Ru2Co3Rh (Pmm2); PBEsol (remark: doubtful: two programs disagree under PBEsol); electron spin polarization in an energy window around EF: -9.29 %
LiScPdNi (F-43m), on the lattice of MgScPdNi; HSE06; magnetic moment per atom: 0.0 μB/atom